Relaxed structures from a DFT study of the reaction H2(g) + Cl* → H* + HCl(g) (exchange with a surface group; the molecule's H atom bonds to the surface group's Cl atom, and the rest of the molecule stays on the surface) at a surface In atom on otherwise H-covered InN(0001)

They can include metastable forms and reference structures, such as a clean host or a free molecule. Learned potentials proposed many of the starting structures, and made any amorphous part.

A slab (B3ClF9H19In48N48), relaxed in r2SCAN+rVV10 with the first 45 atoms held:
128
Lattice="12.2549 0 0 -6.1275 10.6131 0 0 0 27.5" pbc="T T F"
F 3.507 1.156 6
F 9.5 2.459 6
F -0.753 3.46 6
F -2.62 4.693 6
F 3.373 5.997 6
F 5.375 6.998 6
F 3.507 8.231 6
F -2.754 9.535 6
F -0.753 10.536 6
B 4.085 0 6.457
B -2.042 3.538 6.457
B 4.085 7.075 6.457
H 10.213 0 6.987
H 1.021 1.769 6.987
H 7.149 1.769 6.987
H 4.085 3.538 6.987
H 1.021 5.307 6.987
H 7.149 5.307 6.987
H -2.043 7.075 6.987
H -5.106 8.844 6.987
H 1.021 8.844 6.987
N 4.085 0 7.997
N 10.213 0 7.997
N 1.021 1.769 7.997
N 7.149 1.769 7.997
N -2.042 3.538 7.997
N 4.085 3.538 7.997
N 1.021 5.307 7.997
N 7.149 5.307 7.997
N -2.043 7.075 7.997
N 4.085 7.075 7.997
N -5.106 8.844 7.997
N 1.021 8.844 7.997
In 2.042 0 8.685
In 8.17 0 8.685
In -1.021 1.769 8.685
In 5.106 1.769 8.685
In 2.042 3.538 8.685
In 8.17 3.538 8.685
In -1.021 5.307 8.685
In 5.106 5.307 8.685
In -4.085 7.075 8.685
In 2.042 7.075 8.685
In -1.021 8.844 8.685
In 5.106 8.844 8.685
N 11.234 1.765 10.846
N 2.043 3.537 10.829
N 8.167 3.536 10.846
N -1.021 5.309 10.846
N 5.108 5.301 10.847
N -4.085 7.077 10.825
N 2.037 7.075 10.842
N -1.019 8.842 10.846
N 5.108 8.848 10.844
N -4.089 10.611 10.846
N 2.043 10.611 10.826
N 5.106 1.772 10.85
In 1.021 1.768 11.547
In 7.152 1.765 11.546
In 1.021 5.306 11.545
In 7.153 5.308 11.545
In -2.045 7.076 11.548
In 4.083 7.077 11.548
In 4.083 10.612 11.549
In -2.042 3.537 11.559
In 4.083 3.537 11.557
In 1.022 8.846 11.552
In 7.148 8.841 11.552
In -2.044 10.611 11.557
N 1.022 1.773 13.693
N 7.16 1.757 13.691
N -2.043 3.537 13.741
N 4.072 3.539 13.712
N 1.023 5.302 13.691
N 7.16 5.319 13.688
N -2.054 7.079 13.693
N 4.082 7.08 13.724
N 7.152 8.836 13.697
N 1.029 8.85 13.697
N -2.044 10.608 13.739
N 4.074 10.609 13.694
In 2.008 -0.001 14.403
In 11.246 1.736 14.399
In 5.129 1.786 14.382
In 2.023 3.538 14.442
In 8.135 3.539 14.398
In -1.008 5.338 14.396
In 5.129 5.298 14.38
In 2.017 7.073 14.406
In -1.001 8.814 14.401
In 5.119 8.867 14.404
In -4.083 7.079 14.457
In 2.045 10.61 14.458
N 5.146 5.296 16.549
N 2.005 0.005 16.575
N 11.248 1.732 16.568
N 5.14 1.785 16.561
N 2.013 3.537 16.573
N 8.128 3.536 16.567
N -1.007 5.34 16.563
N -4.081 7.081 16.576
N 2.011 7.065 16.571
N -0.996 8.812 16.571
N 5.125 8.87 16.566
N 2.042 10.611 16.577
In -2.043 3.537 16.895
In -2.044 10.606 16.913
In 4.085 7.077 16.961
In 4.065 3.545 17.227
In 7.171 1.748 17.424
In 1.024 1.785 17.43
In 1.023 5.293 17.426
In 7.17 5.329 17.418
In -2.064 7.076 17.413
In 7.157 8.823 17.411
In 1.039 8.859 17.412
In 4.063 10.608 17.409
H 7.178 1.761 19.149
H 0.93 5.338 19.148
H 7.185 5.328 19.144
H -2.022 7.088 19.142
H 1.036 8.814 19.142
H 7.119 8.853 19.141
H 4.1 10.561 19.139
H 0.952 1.74 19.153
H 4.187 6.625 19.475
H 4.142 7.379 19.47
Cl 4.087 3.652 19.6

A slab (B3F9H18In48N48), relaxed in r2SCAN+rVV10 with the first 45 atoms held:
126
Lattice="12.2549 0 0 -6.1275 10.6131 0 0 0 27.5" pbc="T T F"
F 3.507 1.156 6
F 9.5 2.459 6
F -0.753 3.46 6
F -2.62 4.693 6
F 3.373 5.997 6
F 5.375 6.998 6
F 3.507 8.231 6
F -2.754 9.535 6
F -0.753 10.536 6
B 4.085 0 6.457
B -2.042 3.538 6.457
B 4.085 7.075 6.457
H 10.213 0 6.987
H 1.021 1.769 6.987
H 7.149 1.769 6.987
H 4.085 3.538 6.987
H 1.021 5.307 6.987
H 7.149 5.307 6.987
H -2.043 7.075 6.987
H -5.106 8.844 6.987
H 1.021 8.844 6.987
N 4.085 0 7.997
N 10.213 0 7.997
N 1.021 1.769 7.997
N 7.149 1.769 7.997
N -2.042 3.538 7.997
N 4.085 3.538 7.997
N 1.021 5.307 7.997
N 7.149 5.307 7.997
N -2.043 7.075 7.997
N 4.085 7.075 7.997
N -5.106 8.844 7.997
N 1.021 8.844 7.997
In 2.042 0 8.685
In 8.17 0 8.685
In -1.021 1.769 8.685
In 5.106 1.769 8.685
In 2.042 3.538 8.685
In 8.17 3.538 8.685
In -1.021 5.307 8.685
In 5.106 5.307 8.685
In -4.085 7.075 8.685
In 2.042 7.075 8.685
In -1.021 8.844 8.685
In 5.106 8.844 8.685
N 5.108 1.776 10.848
N 11.234 1.766 10.846
N 2.047 3.533 10.836
N 8.169 3.537 10.846
N -1.025 5.313 10.846
N -4.081 7.079 10.826
N 2.036 7.081 10.845
N -1.017 8.835 10.835
N 5.112 8.85 10.847
N -4.093 10.609 10.834
N 2.039 10.611 10.824
N 5.105 5.299 10.857
In 10.206 0 11.545
In 1.022 1.757 11.546
In 7.151 1.766 11.546
In 1.018 5.308 11.532
In 7.158 5.312 11.538
In 4.083 7.083 11.545
In -2.045 10.605 11.53
In -2.04 3.538 11.558
In 4.085 3.531 11.575
In -2.042 7.083 11.56
In -5.1 8.846 11.559
In 1.013 8.85 11.558
N 10.198 0 13.688
N 1.028 1.748 13.69
N 7.161 1.753 13.69
N -2.04 3.538 13.744
N 1.015 5.307 13.679
N 7.169 5.322 13.687
N -2.05 7.092 13.703
N 4.078 7.093 13.732
N -5.086 8.845 13.702
N 1.006 8.861 13.702
N -2.048 10.594 13.681
N 4.08 3.521 13.755
In 5.14 5.313 14.339
In 5.129 1.707 14.385
In 11.251 1.733 14.394
In 1.991 3.531 14.391
In 8.135 3.533 14.393
In -1.015 5.348 14.395
In 1.994 7.086 14.385
In 5.138 8.887 14.389
In -4.077 7.085 14.461
In -1.029 8.849 14.461
In -4.068 10.607 14.456
In 2.044 10.606 14.459
N 1.996 7.073 16.55
N 8.168 0 16.581
N 5.138 1.727 16.552
N 11.253 1.73 16.561
N 2.002 3.533 16.554
N 8.137 3.543 16.561
N -0.991 5.336 16.565
N 5.137 5.31 16.556
N 8.171 7.072 16.584
N -1.026 8.844 16.588
N 5.127 8.884 16.557
N -4.084 10.611 16.582
In -2.033 3.535 16.889
In 4.077 3.502 16.877
In 4.066 7.11 16.882
In 10.183 -0.001 17.411
In 1.03 1.735 17.408
In 7.164 1.75 17.406
In 1.027 5.305 17.408
In 7.191 5.332 17.415
In -2.047 7.096 17.405
In -5.082 8.845 17.404
In 0.998 8.869 17.404
In -2.055 10.588 17.406
H 10.249 0.011 19.139
H 4.106 0.087 19.134
H 7.146 1.849 19.132
H 0.993 1.864 19.133
H 7.037 5.238 19.137
H 1.102 5.284 19.136
H -2.036 6.974 19.132
H 1.096 8.782 19.129
H 7.08 8.815 19.132
